Simulation summary

formula & symmetry & theory & density of states within about 0.2 eV of the Fermi level [states/eV per atom] \\
\hline
Nb6GaPb & No. 200 & DFT-PBE & 1.512 \\